Calculated properties

KCd4P3 (R-3m), Ga substituting for Cd (3-fold site), 1 in 16
functional: r²SCAN+D4
calculated widest band gap in the vicinity of the Fermi level: 0.402 eV
calculated energy gap between occupied and unoccupied states: 0.000 eV

V2Pt3S3Se7, neutral Pt vacancy (site 2 of 3) in a sheet, 30-atom cell
functional: HSEsol
calculated widest band gap in the vicinity of the Fermi level: 1.071 eV
calculated energy gap between occupied and unoccupied states: 1.071 eV
net spin magnetisation per cell: 4 Bohr magnetons
largest local magnetic moment (spin contribution): 1.218 Bohr magnetons

NaAlPb₂O₆ (#146), point defect Na(Al)[0], 40-atom host supercell
functional: HSE06
remark: doubtful
calculated widest band gap in the vicinity of the Fermi level: 1.623 eV

Al₂GeTe (#122)
functional: r2SCAN
calculated widest band gap in the vicinity of the Fermi level: 1.362 eV
calculated energy gap between occupied and unoccupied states: 1.362 eV

KNbO₃ (#99), point defect Ge(Nb), 1 in every 8 substituted
functional: HSE06
calculated widest band gap in the vicinity of the Fermi level: 2.793 eV
calculated energy gap between occupied and unoccupied states: 0.000 eV
net spin magnetisation per cell: 1 Bohr magnetons
largest local magnetic moment (spin contribution): 0.237 Bohr magnetons

RbGeSbBr₆ (#149)
functional: DD-RSH-CAM
calculated widest band gap in the vicinity of the Fermi level: 4.369 eV
calculated energy gap between occupied and unoccupied states: 4.369 eV

K5SrNa2Ag4As4 (P1), close pair
functional: HSE06
remark: doubtful: the moment doesn't fit the electron count, so bands are partly filled on this k-mesh
calculated widest band gap in the vicinity of the Fermi level: 1.236 eV
calculated energy gap between occupied and unoccupied states: 0.000 eV
net spin magnetisation per cell: 0.502 Bohr magnetons
largest local magnetic moment (spin contribution): 0.024 Bohr magnetons

Cd₃Zn₃S₄Se₂ (#115), point defect Te(Se), 1 in every 4 substituted
functional: HISS
calculated widest band gap in the vicinity of the Fermi level: 2.286 eV
calculated energy gap between occupied and unoccupied states: 2.286 eV

Sb₂Se₂Te (#166)
functional: RS-DDH
calculated widest band gap in the vicinity of the Fermi level: 0.529 eV
calculated energy gap between occupied and unoccupied states: 0.529 eV

Al8As7Sb (Cm), Ge substituting for Al (site 5 of 8), 1 in 16
functional: HSE06
calculated widest band gap in the vicinity of the Fermi level: 1.033 eV
calculated energy gap between occupied and unoccupied states: 0.000 eV

SrPbSn2O6 (Imm2), neutral Sn vacancy, 30-atom cell
functional: PBEsol
calculated widest band gap in the vicinity of the Fermi level: 1.349 eV
calculated energy gap between occupied and unoccupied states: 0.407 eV

La₃MoO₆ (#148), point defect Cuᵢ[0], 40-atom host supercell
functional: CAM-B3LYP
remark: not the ground state
calculated widest band gap in the vicinity of the Fermi level: 4.090 eV
calculated energy gap between occupied and unoccupied states: 4.090 eV
net spin magnetisation per cell: 11 Bohr magnetons
largest local magnetic moment (spin contribution): 2.024 Bohr magnetons

RbSiH3 (P21/m), neutral H vacancy (site 2 of 2), 30-atom cell
functional: HSE06
calculated widest band gap in the vicinity of the Fermi level: 1.141 eV
calculated energy gap between occupied and unoccupied states: 1.141 eV
net spin magnetisation per cell: 1 Bohr magnetons
largest local magnetic moment (spin contribution): 0.058 Bohr magnetons

InAlTe₃ (#9)
functional: r2SCAN
calculated widest band gap in the vicinity of the Fermi level: 1.209 eV
calculated energy gap between occupied and unoccupied states: 1.209 eV

GaAl2As3 (Cmc21), neutral As vacancy (next to 3 Al and 1 Ga), 72-atom cell
functional: PBEsol
calculated widest band gap in the vicinity of the Fermi level: 0.484 eV
calculated energy gap between occupied and unoccupied states: 0.000 eV

MgB₂S₄ (#87)
functional: PBEsol
calculated widest band gap in the vicinity of the Fermi level: 1.982 eV
calculated energy gap between occupied and unoccupied states: 1.982 eV